{"formula": "BrPb2Sb", "sg": "P3m1", "case": "biaxial ε_∥ = +1.5%, (0001) plane", "xc": "DFT (PBE)", "remark": "doubtful", "harmonic average of the effective mass of holes over crystal directions [m0]": 3.073}
{"formula": "SSeW", "case": "two-dimensional crystal", "xc": "RPBE", "harmonic average of the effective mass of holes over crystal directions [m0]": 0.429}
{"formula": "SnWO5", "sg": "Cm", "case": "+1.5% biaxial strain in the (001) plane", "xc": "r2SCAN meta-GGA", "remark": "doubtful", "harmonic average of the effective mass of holes over crystal directions [m0]": 5.822}
{"formula": "cubic AlLaO3", "sg": "Pm-3m", "case": "+1% uniaxial strain along [110]", "xc": "r2SCAN meta-GGA", "remark": "doubtful", "harmonic average of the effective mass of holes over crystal directions [m0]": 0.965}
{"formula": "cubic I3PbRb", "case": "using the CsPbI3 cell parameters", "xc": "DFT (PBEsol)", "harmonic average of the effective mass of holes over crystal directions [m0]": 0.109}
{"formula": "Al2O6SrZr", "sg": "I-42m", "xc": "r2SCAN meta-GGA", "harmonic average of the effective mass of holes over crystal directions [m0]": 1.009}
{"formula": "HfMoO5", "sg": "Pm", "case": "+1.5% uniaxial strain along [100]", "xc": "DFT (PBE)", "harmonic average of the effective mass of holes over crystal directions [m0]": 2.015, "strain energy per atom [meV atom⁻¹]": 0.929, "uniaxial stress σ (positive in tension) [GPa]": 1.566}
{"formula": "Al3As2Sb", "sg": "P3m1", "case": "biaxial ε_∥ = +0.5%, (0001) plane", "xc": "DFT-LDA", "harmonic average of the effective mass of holes over crystal directions [m0]": 0.278, "strain energy per atom [meV atom⁻¹]": 0.509, "mean in-plane stress σ_∥ (positive = tensile) [GPa]": 0.728}
{"formula": "C5Ge3Pb2", "sg": "C2", "xc": "DFT (PBEsol)", "harmonic average of the effective mass of holes over crystal directions [m0]": 0.275}
{"formula": "O2PbSTi", "sg": "P4mm", "case": "under 5 GPa", "xc": "DFT (PBE)", "harmonic average of the effective mass of holes over crystal directions [m0]": 0.422}
{"formula": "F4Te", "sg": "P2_12_12_1", "case": "[001], [010] shear strain component = +4.5%", "xc": "PBE+D3(BJ)", "harmonic average of the effective mass of holes over crystal directions [m0]": 0.709, "strain energy per atom [meV atom⁻¹]": 1.773, "shear component of the stress tensor [GPa]": 0.768}
{"formula": "MgZnIn4O8", "sg": "F-43m", "case": "-2% biaxial strain in the (001) plane", "xc": "DFT (PBE)", "remark": "doubtful", "harmonic average of the effective mass of holes over crystal directions [m0]": 4.375}
{"formula": "Na4SSe", "sg": "Amm2", "xc": "r2SCAN+D3(BJ)", "harmonic average of the effective mass of holes over crystal directions [m0]": 0.557}
{"formula": "Ge3O8Sn5", "sg": "Imm2", "case": "biaxial ε_∥ = +0.75%, (001) plane", "xc": "rVV10", "remark": "doubtful", "harmonic average of the effective mass of holes over crystal directions [m0]": 1.558}
{"formula": "HfO8Ti3", "sg": "Cm", "case": "biaxial ε_∥ = -1.2%, (001) plane", "xc": "GFN1-xTB (tight binding)", "remark": "doubtful", "harmonic average of the effective mass of holes over crystal directions [m0]": 3.363}
{"formula": "PbSiO3", "sg": "Pm-3m", "case": "+0.8% biaxial strain in the (111) plane", "xc": "WC", "harmonic average of the effective mass of holes over crystal directions [m0]": 0.493}